Relaxed structures from a DFT study of interstitial Cu at the As core of the perfect 60° dislocation in GaAs (F-43m)

They can include metastable forms and reference structures, such as a clean host or a free molecule. Learned potentials proposed many of the starting structures, and made any amorphous part.

The defect in the dipole's cell (As288CuGa288, charge -3), relaxed in r2SCAN:
577
Lattice="18.9511 -19.7375 -0.8986 22.6495 19.7375 0.508 0 0 16.0337" pbc="T T T"
As 24.824 -0.43 -0.227
As 23.02 -3.711 0.006
Ga 18.338 -2.872 -0.004
Ga 25.326 -2.869 0.006
Ga 23.187 -6.175 0.134
As 16.1 -3.745 0.084
As 20.617 -16.861 0.192
Ga 22.992 -16.032 0.186
As 23.19 -13.567 0.218
Ga 25.567 -12.787 0.236
As 25.613 -10.29 0.221
Ga 20.933 -9.455 0.211
As 20.877 -6.994 0.154
As 27.958 -6.922 0.203
Ga 16.268 -6.185 0.216
As 30.343 -3.435 0.175
As 11.111 -0.644 0.207
Ga 16.112 -16.031 0.254
As 16.276 -13.576 0.314
Ga 18.58 -12.74 0.252
As 18.625 -10.284 0.255
Ga 27.96 -9.441 0.272
Ga 30.3 -5.984 0.281
Ga 14.068 -9.473 0.376
As 14.01 -7.048 0.38
Ga 11.62 -3.03 0.429
As 11.786 -10.287 0.502
Ga 32.873 -2.733 0.491
Ga 9.47 -6.368 0.607
As 40.417 -0.433 0.647
As 7.157 -7.049 0.715
As 9.444 -3.985 0.726
As 33.522 -0.315 0.713
Ga 35.919 0.442 0.664
As 36.461 2.869 0.826
Ga 5.118 -2.903 0.856
As 5.558 -0.494 1.041
Ga 7.89 0.294 0.994
Ga 1.177 0.443 1.031
As 8.556 2.642 1.034
Ga 32.132 3.964 1.006
Ga 34.442 7.042 0.953
As 32.13 6.357 1.059
As 29.895 3.12 1.172
Ga 29.814 10.282 1.159
As 11.362 5.964 1.276
Ga 13.632 6.949 1.345
Ga 27.563 7.085 1.254
As 13.675 9.466 1.286
As 27.521 9.504 1.261
Ga 25.314 13.578 1.334
Cu 12.02 3.681 1.421
Ga 25.461 3.741 1.415
As 18.421 6.154 1.42
As 25.319 6.189 1.356
Ga 20.72 6.982 1.41
As 20.673 9.444 1.379
Ga 16.01 10.286 1.355
Ga 22.972 10.279 1.351
As 23.016 12.733 1.376
As 16.068 12.769 1.354
Ga 18.422 13.564 1.394
As 18.618 16.026 1.449
As 25.461 16.024 1.407
As 16.289 2.856 1.512
As 23.226 2.861 1.514
Ga 18.58 3.686 1.51
Ga 20.984 16.869 1.458
As 14.428 -0.509 1.564
Ga 16.671 0.409 1.676
Ga 23.623 0.419 1.736
As 21.368 -0.44 1.754
As 28.276 -0.355 1.774
Ga 10.806 1.485 1.869
As 19.521 -3.715 2.02
Ga 21.8 -2.881 1.981
Ga 30.286 0.88 2.006
Ga 19.702 -6.169 2.15
As 26.608 -3.655 2.052
Ga 14.93 -2.893 2.062
Ga 28.957 -2.761 2.115
As 17.187 -16.88 2.246
Ga 19.518 -16.023 2.208
As 19.709 -13.564 2.248
Ga 22.044 -12.741 2.225
As 22.097 -10.273 2.216
Ga 24.432 -9.462 2.213
As 17.421 -7.01 2.217
As 24.393 -6.984 2.153
Ga 26.719 -6.134 2.182
Ga 15.178 -12.727 2.334
As 29.119 -10.314 2.299
Ga 17.484 -9.457 2.264
As 31.477 -6.882 2.316
As 15.198 -10.29 2.363
Ga 12.867 -6.248 2.4
As 12.751 -3.831 2.403
Ga 10.64 -9.514 2.529
Ga 33.852 -6.116 2.454
As 34.018 -3.636 2.5
As 10.613 -7.115 2.585
Ga 36.446 -2.861 2.562
Ga 6.069 -6.21 2.746
As 36.979 -0.431 2.659
Ga 39.345 0.422 2.662
As 6.141 -3.782 2.838
Ga 8.441 -3.088 2.778
Ga 32.566 0.714 2.756
Ga 35.453 3.782 2.851
As 35.538 6.209 2.934
As 9.033 -0.72 3.024
As 2.238 -0.415 3.036
As 33.165 3.077 2.977
Ga 4.604 0.438 3.077
As 5.146 2.857 3.1
Ga 7.599 3.575 3.088
As 7.782 6.08 3.134
Ga 30.995 7.119 3.088
As 30.967 9.522 3.14
Ga 28.77 3.915 3.188
As 28.716 6.325 3.242
Ga 10.183 6.886 3.201
As 24.115 9.458 3.348
Ga 12.489 10.327 3.264
Ga 26.393 10.311 3.281
As 26.419 12.745 3.322
As 12.906 2.79 3.431
As 26.608 2.916 3.423
As 14.923 6.153 3.365
As 21.894 6.161 3.42
Ga 17.23 6.988 3.411
Ga 24.169 7.008 3.366
As 17.198 9.461 3.368
Ga 19.518 10.275 3.385
As 19.573 12.738 3.396
Ga 21.896 13.571 3.391
Ga 24.413 16.892 3.434
Ga 13.238 0.323 3.521
As 19.793 2.861 3.543
Ga 22.062 3.703 3.505
As 22.085 16.027 3.454
Ga 15.156 3.679 3.562
As 17.905 -0.442 3.724
Ga 20.166 0.413 3.72
Ga 27.05 0.494 3.728
As 24.822 -0.429 3.78
As 23.019 -3.711 4.012
Ga 18.338 -2.873 4.003
Ga 25.325 -2.869 4.014
Ga 23.186 -6.175 4.141
As 16.098 -3.743 4.083
As 20.616 -16.86 4.209
Ga 22.99 -16.03 4.206
As 23.193 -13.565 4.228
Ga 25.574 -12.789 4.228
As 25.614 -10.291 4.226
Ga 20.932 -9.454 4.217
As 20.876 -6.993 4.161
As 27.958 -6.918 4.214
Ga 16.267 -6.183 4.219
As 30.344 -3.435 4.184
Ga 16.111 -16.03 4.264
As 16.275 -13.575 4.323
Ga 18.58 -12.738 4.26
As 18.625 -10.282 4.262
Ga 27.958 -9.436 4.277
Ga 30.301 -5.983 4.29
Ga 14.067 -9.472 4.382
As 14.01 -7.048 4.385
Ga 11.64 -2.986 4.423
As 11.149 -0.607 4.355
As 11.785 -10.286 4.509
Ga 32.875 -2.735 4.5
Ga 9.475 -6.358 4.619
As 7.163 -7.044 4.725
As 9.469 -3.974 4.735
As 40.415 -0.433 4.66
As 33.52 -0.316 4.72
Ga 35.918 0.441 4.672
As 36.459 2.868 4.834
Ga 5.16 -2.854 4.869
As 5.72 -0.446 5.05
Ga 8.161 0.346 5.029
Ga 1.175 0.443 5.049
Ga 32.13 3.964 5.013
Ga 34.441 7.043 4.96
As 8.862 2.745 5.08
As 32.13 6.358 5.067
As 29.893 3.122 5.179
Ga 29.817 10.285 5.168
Ga 11.457 3.474 5.293
As 11.343 6.014 5.259
Ga 13.679 6.928 5.342
Ga 27.565 7.086 5.263
As 13.666 9.45 5.29
As 27.524 9.506 5.27
Ga 25.328 13.595 5.344
Ga 25.464 3.742 5.424
As 18.431 6.158 5.43
As 25.321 6.19 5.366
Ga 20.728 6.989 5.422
As 20.679 9.45 5.389
Ga 16.006 10.277 5.362
Ga 22.979 10.287 5.361
As 23.027 12.743 5.385
As 16.064 12.763 5.364
Ga 18.419 13.561 5.404
As 25.495 16.044 5.417
As 23.229 2.862 5.526
As 18.617 16.024 5.46
Ga 20.983 16.869 5.47
As 14.485 -0.538 5.6
As 16.372 2.84 5.571
Ga 18.642 3.695 5.557
Ga 16.72 0.39 5.705
Ga 23.625 0.42 5.745
As 21.37 -0.442 5.763
As 28.274 -0.355 5.781
As 19.522 -3.715 6.028
Ga 21.801 -2.882 5.989
Ga 30.284 0.882 6.012
As 26.607 -3.655 6.061
Ga 14.945 -2.926 6.083
Ga 28.956 -2.761 6.123
Ga 19.515 -16.02 6.218
Ga 22.045 -12.737 6.231
As 22.096 -10.271 6.224
Ga 24.432 -9.463 6.219
As 17.42 -7.008 6.223
As 24.393 -6.985 6.16
Ga 19.701 -6.169 6.157
Ga 26.719 -6.133 6.191
As 17.184 -16.879 6.256
As 19.71 -13.562 6.256
Ga 15.176 -12.725 6.341
As 29.124 -10.321 6.302
Ga 17.483 -9.454 6.27
As 31.477 -6.889 6.324
As 15.197 -10.289 6.37
Ga 12.871 -6.253 6.409
As 12.753 -3.84 6.398
Ga 10.641 -9.516 6.537
Ga 33.851 -6.119 6.463
As 34.016 -3.639 6.51
As 10.616 -7.117 6.593
Ga 36.443 -2.862 6.571
As 36.975 -0.432 6.669
Ga 39.34 0.423 6.672
Ga 6.074 -6.201 6.753
As 6.156 -3.772 6.847
Ga 8.458 -3.086 6.783
Ga 32.564 0.714 6.762
Ga 35.449 3.783 6.857
As 35.537 6.21 6.941
As 2.272 -0.413 7.033
As 33.162 3.077 6.984
As 9.054 -0.722 7.067
Ga 4.656 0.436 7.051
As 5.211 2.86 7.084
Ga 7.683 3.604 7.092
As 7.776 6.1 7.148
Ga 30.995 7.118 7.097
As 30.968 9.52 7.149
Ga 28.772 3.914 7.198
Ga 10.16 6.885 7.24
As 28.716 6.324 7.251
Ga 12.493 10.32 7.274
Ga 26.397 10.315 7.29
As 26.425 12.75 7.331
As 12.705 2.712 7.367
As 26.61 2.914 7.433
As 14.897 6.121 7.38
As 21.899 6.163 7.431
Ga 17.221 6.964 7.418
Ga 24.173 7.011 7.375
As 17.186 9.442 7.375
As 24.119 9.462 7.357
Ga 19.511 10.265 7.392
As 19.571 12.731 7.404
Ga 21.897 13.569 7.399
Ga 24.425 16.895 7.437
Ga 13.17 0.253 7.469
Ga 15.025 3.637 7.481
Ga 22.084 3.706 7.529
As 22.093 16.026 7.46
As 19.823 2.859 7.576
Ga 20.182 0.408 7.737
Ga 27.053 0.493 7.737
As 17.922 -0.448 7.752
As 24.824 -0.43 7.789
As 23.021 -3.712 8.021
Ga 18.346 -2.881 8.017
Ga 25.327 -2.869 8.022
Ga 23.187 -6.176 8.148
As 16.107 -3.754 8.103
As 20.638 -16.858 8.204
Ga 23.026 -16.033 8.193
As 23.195 -13.565 8.232
As 25.612 -10.286 8.235
Ga 20.931 -9.451 8.225
As 20.876 -6.991 8.169
As 27.958 -6.927 8.22
Ga 16.271 -6.192 8.232
As 30.342 -3.44 8.191
Ga 16.101 -16.027 8.267
As 16.273 -13.573 8.33
Ga 25.567 -12.779 8.25
Ga 18.578 -12.735 8.266
As 18.624 -10.28 8.269
Ga 27.96 -9.447 8.289
Ga 30.3 -5.988 8.299
Ga 14.069 -9.474 8.392
As 14.012 -7.052 8.396
Ga 11.645 -3.012 8.425
As 11.138 -0.641 8.382
As 11.787 -10.288 8.517
Ga 32.871 -2.735 8.508
Ga 9.475 -6.365 8.625
As 7.162 -7.046 8.732
As 9.47 -3.984 8.743
As 40.426 -0.433 8.66
As 33.514 -0.316 8.729
Ga 35.91 0.442 8.68
As 36.452 2.869 8.84
Ga 5.165 -2.851 8.877
Ga 1.191 0.445 9.04
Ga 32.131 3.963 9.023
Ga 34.442 7.041 8.969
As 5.708 -0.438 9.063
Ga 8.14 0.338 9.051
As 8.83 2.744 9.128
As 32.13 6.356 9.076
As 29.895 3.118 9.188
Ga 29.817 10.284 9.176
Ga 11.383 3.446 9.322
As 11.325 5.997 9.279
Ga 27.567 7.087 9.272
As 13.661 9.439 9.301
As 27.524 9.505 9.278
Ga 25.473 3.743 9.438
As 18.419 6.151 9.439
As 25.323 6.19 9.375
Ga 13.663 6.916 9.362
Ga 20.722 6.982 9.429
As 20.674 9.444 9.397
Ga 16.003 10.268 9.371
Ga 22.975 10.284 9.369
As 23.026 12.741 9.393
As 16.062 12.756 9.371
Ga 18.418 13.557 9.411
Ga 25.327 13.595 9.351
As 25.498 16.045 9.425
As 16.279 2.835 9.525
As 23.243 2.861 9.542
Ga 18.579 3.685 9.537
As 18.618 16.021 9.466
Ga 20.986 16.868 9.473
As 14.455 -0.539 9.582
Ga 16.687 0.388 9.704
As 21.379 -0.444 9.776
As 28.276 -0.357 9.79
Ga 23.633 0.417 9.757
As 19.527 -3.719 10.041
Ga 21.805 -2.885 10
Ga 30.284 0.88 10.026
As 26.608 -3.657 10.069
Ga 14.935 -2.925 10.088
Ga 28.957 -2.764 10.131
Ga 19.508 -16.02 10.205
Ga 22.043 -12.735 10.237
As 22.095 -10.269 10.23
Ga 24.431 -9.46 10.231
As 17.424 -7.014 10.235
As 24.392 -6.983 10.169
Ga 19.704 -6.173 10.168
Ga 26.72 -6.136 10.199
As 17.179 -16.879 10.252
As 19.708 -13.561 10.259
As 29.123 -10.327 10.316
Ga 17.485 -9.459 10.281
As 31.476 -6.893 10.332
Ga 15.177 -12.726 10.35
As 15.198 -10.29 10.381
Ga 12.871 -6.258 10.419
As 12.749 -3.846 10.411
Ga 10.641 -9.521 10.545
Ga 33.85 -6.122 10.471
As 34.016 -3.641 10.515
As 10.616 -7.123 10.6
Ga 36.443 -2.863 10.576
As 36.975 -0.432 10.671
Ga 39.341 0.422 10.668
Ga 6.071 -6.205 10.76
Ga 8.456 -3.092 10.788
Ga 32.565 0.715 10.775
As 6.153 -3.776 10.855
Ga 35.451 3.783 10.868
As 2.258 -0.415 11.038
As 33.163 3.077 10.995
As 35.537 6.209 10.951
As 9.039 -0.727 11.081
Ga 4.634 0.439 11.06
As 5.19 2.862 11.099
Ga 7.653 3.611 11.133
Ga 30.996 7.116 11.105
Ga 28.776 3.913 11.209
As 7.767 6.104 11.166
As 30.968 9.518 11.157
As 28.717 6.323 11.259
Ga 10.155 6.876 11.271
Ga 12.492 10.315 11.288
Ga 26.394 10.313 11.297
As 26.422 12.747 11.339
As 12.681 2.707 11.371
As 26.615 2.914 11.445
As 14.887 6.116 11.395
As 21.893 6.16 11.438
Ga 17.212 6.96 11.43
Ga 24.169 7.008 11.382
As 17.182 9.438 11.386
As 24.116 9.458 11.365
Ga 19.507 10.262 11.401
As 19.568 12.728 11.412
Ga 21.893 13.566 11.406
Ga 24.419 16.893 11.441
Ga 13.15 0.246 11.461
Ga 15.004 3.63 11.486
Ga 22.061 3.703 11.523
As 22.088 16.024 11.466
As 19.792 2.855 11.558
As 17.913 -0.448 11.747
Ga 20.172 0.408 11.739
Ga 27.055 0.492 11.747
As 24.827 -0.432 11.801
As 23.021 -3.713 12.032
Ga 18.341 -2.88 12.023
Ga 25.328 -2.871 12.032
As 16.104 -3.757 12.106
As 20.597 -16.86 12.199
Ga 22.96 -16.024 12.18
As 23.188 -13.561 12.239
As 25.611 -10.283 12.245
Ga 20.932 -9.455 12.236
As 20.877 -6.994 12.18
As 27.958 -6.924 12.228
Ga 16.271 -6.194 12.239
Ga 23.187 -6.176 12.16
As 30.342 -3.438 12.2
Ga 16.112 -16.031 12.276
As 16.275 -13.576 12.338
Ga 25.566 -12.776 12.271
Ga 18.58 -12.739 12.275
As 18.625 -10.284 12.28
Ga 27.961 -9.443 12.303
Ga 30.3 -5.986 12.306
Ga 14.068 -9.474 12.402
As 14.011 -7.051 12.407
Ga 11.638 -3.009 12.434
As 11.121 -0.64 12.395
As 11.786 -10.288 12.527
Ga 32.875 -2.736 12.515
Ga 9.473 -6.374 12.631
As 7.16 -7.052 12.739
As 9.468 -3.994 12.746
As 40.41 -0.435 12.664
As 33.521 -0.317 12.737
Ga 35.919 0.441 12.687
As 36.459 2.868 12.849
Ga 5.153 -2.859 12.881
Ga 8.104 0.344 13.049
Ga 1.166 0.441 13.039
Ga 32.133 3.964 13.033
Ga 34.442 7.042 12.978
As 5.683 -0.446 13.066
As 8.804 2.74 13.144
As 32.131 6.357 13.085
As 29.897 3.12 13.2
Ga 29.815 10.28 13.183
As 11.324 5.988 13.304
Ga 27.564 7.083 13.279
As 13.659 9.437 13.314
As 27.522 9.502 13.286
Ga 11.402 3.433 13.377
Ga 25.463 3.74 13.441
As 18.416 6.15 13.447
As 25.32 6.188 13.382
Ga 13.659 6.911 13.383
Ga 20.718 6.981 13.437
As 20.672 9.443 13.405
Ga 15.999 10.267 13.383
Ga 22.973 10.282 13.376
As 23.022 12.739 13.4
As 16.06 12.755 13.38
Ga 18.416 13.556 13.419
Ga 25.323 13.591 13.358
As 25.488 16.041 13.43
As 16.285 2.837 13.524
As 23.228 2.86 13.54
Ga 18.578 3.684 13.535
As 18.613 16.02 13.473
Ga 20.979 16.866 13.479
As 14.464 -0.553 13.565
Ga 16.688 0.391 13.701
As 21.37 -0.443 13.783
As 28.277 -0.355 13.8
Ga 23.625 0.418 13.763
As 19.523 -3.716 14.048
Ga 21.802 -2.883 14.007
Ga 30.287 0.881 14.035
As 26.608 -3.656 14.078
Ga 14.937 -2.929 14.092
Ga 28.957 -2.761 14.141
Ga 19.516 -16.023 14.227
Ga 22.042 -12.741 14.249
As 22.096 -10.273 14.242
Ga 24.432 -9.462 14.243
As 17.421 -7.011 14.245
As 24.393 -6.984 14.179
Ga 19.702 -6.17 14.177
Ga 26.72 -6.135 14.208
As 17.185 -16.88 14.268
As 19.708 -13.565 14.271
As 29.118 -10.329 14.322
Ga 17.485 -9.457 14.291
As 31.475 -6.887 14.34
Ga 15.178 -12.727 14.359
As 15.199 -10.29 14.39
Ga 12.867 -6.25 14.429
As 12.743 -3.835 14.424
Ga 33.851 -6.118 14.479
As 34.016 -3.638 14.525
Ga 10.64 -9.519 14.555
As 10.614 -7.12 14.61
Ga 36.444 -2.862 14.585
As 36.978 -0.432 14.683
Ga 39.344 0.422 14.683
Ga 6.064 -6.216 14.766
Ga 8.439 -3.115 14.782
Ga 32.568 0.714 14.782
As 6.136 -3.79 14.859
Ga 35.455 3.782 14.876
As 2.225 -0.418 15.04
Ga 4.585 0.434 15.046
As 33.167 3.077 15.003
As 35.539 6.209 14.96
As 8.951 -0.742 15.084
As 5.1 2.86 15.073
Ga 7.52 3.6 15.085
Ga 30.995 7.117 15.114
Ga 28.771 3.914 15.216
As 7.77 6.092 15.171
As 30.966 9.52 15.166
As 28.715 6.324 15.268
Ga 10.182 6.867 15.319
Ga 12.486 10.32 15.297
Ga 26.391 10.308 15.304
As 26.416 12.741 15.346
Ga 13.199 0.308 15.427
As 12.695 2.723 15.428
As 26.609 2.914 15.45
As 14.888 6.121 15.411
As 21.892 6.159 15.445
Ga 17.207 6.961 15.438
Ga 24.168 7.006 15.389
As 17.184 9.441 15.394
As 24.113 9.456 15.372
Ga 19.508 10.263 15.409
As 19.567 12.729 15.42
Ga 21.891 13.565 15.413
Ga 24.408 16.888 15.446
Ga 14.997 3.627 15.482
Ga 22.058 3.702 15.529
As 22.08 16.023 15.473
As 19.789 2.859 15.563
Ga 20.164 0.412 15.746
As 17.902 -0.44 15.757
Ga 27.052 0.493 15.755
